DFT results

With r2SCAN on r2SCAN+rVV10 geometries, we obtain for a surface Mo atom (bonded to 10 Mo, and to O of the adsorbate; level with the adsorbate-free surface's top heavy atom; one of 3 alike) beside intact adsorbed EtCOOH on bare Mo(110) (coverage 0.89 per nm²) a Bader charge of Mo (ground state) of 0.20 e, a Bader charge of Mo (with the core hole, counting its charge) of -0.23 e and a range of the initial-state Mo 3d5/2 shifts over the like atoms (highest less lowest) of 0.09 eV.
With scalar-relativistic r2SCAN, we obtain for the Rh + Xe system (two neutral atoms in free space) (lowest electronic state found) a highest occupied orbital energy (2.4 Å apart) of -3.88 eV and a highest occupied orbital energy (2.6 Å apart) of -3.59 eV.
Calculations on wurtzite-phase Zn0.67Mg0.33O with an uncompensated oxygen vacancy concentration of 2.08% of O sites (stress-free, one quasi-random Zn32Mg16O47 cell) with HSE06 (remark: not checked against measurements) yield a static permittivity perpendicular to c (at fixed strain) of 7.51 and a static permittivity along c (at fixed strain) of 8.49.
With r²SCAN, we obtain for an In atom (bonded to 6 O; 2.76 Å from the defect) at an O vacancy holding two H (charge +2; as one H on metal and a hydroxyl; the missing O was bonded to 2 In and 2 Zn; nearest metals In at 2.2 Å, In at 2.6 Å, Zn at 2.7 Å, Zn at 3.0 Å and In at 3.8 Å) in amorphous mixed oxide of indium, gallium and zinc in the atomic proportions 2:1:2 (remark: such values missed their lab check, which had only other elements; a learned potential made the glass; the structure isn't a minimum in HSE06) a quadrupole coupling C_Q of ¹¹⁵In of 316 MHz and a field-gradient asymmetry η of 0.88.
Calculations on a Hf atom (bonded to 5 O at 1.95 to 2.18 Å; 3.2 Å into the amorphous HfO2 from the interface) in a stack of amorphous HfO2 on an amorphous In2O3 substrate with HSE06 (remark: one small model of the interface) yield an intrinsic-atomic-orbital (IAO) charge of Hf (ground state) of 1.58 e.
With optB88-vdW//r2SCAN+rVV10, we obtain for HfCl4 adsorbed on a full inhibitor layer of aniline (bound by aniline + OH* → C6H6N* + H2O; 4.2 per nm²) on amorphous HfO2 surface with an OH density of 6.7 nm⁻² (1.19 nm² cell) (remark: not checked against measurements; one patch of a glass that a learned potential made) a molecular adsorption energy (negative if bound) of -0.64 eV.
Calculations on the reaction Al* + F* + HBr(g) → AlBr* + HF(g) at a top Al atom (originally bonded to 5 F) on non-crystalline AlF3 (1.39 nm² cell) with RPBE//r2SCAN+rVV10 (remark: not checked against measurements; one site of one small amorphous model) yield a reaction energy of the ligand's uptake of 0.37 eV.
Calculations on the elementary step (CH3)2NNH2* → CH3N(CH2)NH2* + H* on F-covered Ir(111) with 11.6 preadsorbed F atoms per nm² (1.03 nm² cell) with harmonic transition-state theory on r2SCAN+rVV10//rev-vdW-DF2 (remark: the same calculation in rev-vdW-DF2 missed its lab check on clean surfaces' barriers; any barrier to entering the layer is left out; may be too fast, as any rise to the separated fragments isn't counted) yield a log10 of the reaction probability per collision from the gas (300 °C, if the layer doesn't block it) of 0.0.
Calculations on the gas-phase dissociation Nb(NtBu)H2⁺ (rearranged) → Nb(NtBu)H + H⁺ with ωB97M-V//ωB97X-D3(BJ) (remark: not checked against measurements; a ground state's spin is unsure) yield a dissociation energy at 0 K of 9.60 eV.
With ωB97M-V/SMD//B3LYP-D4, we obtain for the aqueous cleavage of the Ge-O bond of GeF3-OGe(OH)3 (a cluster model of GeO2) by F⁻ (3 further explicit waters, etchant at 1 mol/L, associative path) (remark: this method missed its lab check; no saddle was found, so a constrained structure stands in for it; in ωB97M-V/SMD it lies below a neighboring minimum, so is no barrier from that side) a Gibbs energy of the first transition state relative to the separated reactants (Ge-F forms, 25 °C) of 13.5 kJ/mol.
With r2SCAN-D4//ωB97X-D3(BJ), we obtain for the gas-phase dissociative electron attachment e⁻ + Al(C5Me5)Me2 → Al(C5Me5)Me⁻ (rearranged) + CH3 (remark: not checked against measurements) a thermochemical threshold energy at 0 K of 2.35 eV.
Calculations on the aqueous-phase reaction of NH2O⁻ with Si(SiH3)(OH)2-SiH3 (Si cluster model) that breaks the Si-Si bond (3 further explicit waters, etchant at 1 mol/L, associative path) with LC-ωPBE-D3(BJ)/SMD//B3LYP-D4 (remark: this method missed its lab check; the change with temperature is unreliable) yield a log10 of the Eyring rate per bond in s⁻¹ (80 °C, 1 mol/L of etchant) of 7.1.
Calculations on the reaction [C4H9O3P]H* + RuCp2 → [C4H9O3P]Ru(C5H5)* + CpH (RuCp2 = bis(cyclopentadienyl)ruthenium) at a full inhibitor layer of butylphosphonic acid (bound by BuPO3H2 → PC4H10O3* + ½ H2; 5.4 per nm²) on bare Cu(111) surface (1.48 nm² cell, gas at 10 Pa) with transition-state theory on r2SCAN+rVV10 (remark: not checked against measurements; from a constrained structure, not a true saddle; with estimated vibrations) yield a log10 of the prefactor of the reaction from the adsorbed state in s⁻¹ (250 °C) of 12.7 and a log10 of the rate constant of the reaction from the adsorbed state in s⁻¹ (250 °C) of -46.4.
With HSE06 on r2SCAN geometries, we obtain for an O atom (bonded to 2 Ga and 1 Zn; 2.50 Å from the defect) at interstitial H (charge -1; as H on metal; nearest metals Ga at 1.6 Å, Zn at 1.8 Å, Ga at 3.0 Å, Ga at 3.3 Å and Zn at 3.4 Å) in amorphous mixed oxide of indium, gallium and zinc in the atomic proportions 1:3:2 (remark: such values missed their lab check; a learned potential made the glass; usually not the lowest form at this charge) a quadrupole coupling C_Q of ¹⁷O of 5.31 MHz.
With ωB97X-D3(BJ), we obtain for the transition state of the gas-phase abstraction CoCl2 + CH3 → CoCl + CH3Cl (triplet path) a net spin population on the first reactant's atoms of 2.02.
Calculations on removal of one neutral oxygen atom from TeOF4⁺ in vacuum to leave TeF4⁺ with ωB97M-V//ωB97X-D3(BJ) (remark: not checked against measurements; unsure, as CCSD(T) disagrees) yield a dissociation energy at 0 K of 1.94 eV.